DFT results

Within rev-vdW-DF2, scission of surface-bound RhCl(CO)2 into surface-bound RhCl(CO) and CO on Rh(211) (remark: it probably has a faster way to split) is found to have a Rh-C separation at the saddle point for the dissociating bond of 2.33 angstrom, a magnitude of the TS imaginary frequency with the slab atoms held fixed of 160 cm⁻¹, a net Bader charge on the adsorbate in the activated complex of -0.57 e and a zero-point energy correction to the forward activation energy of -0.01 eV.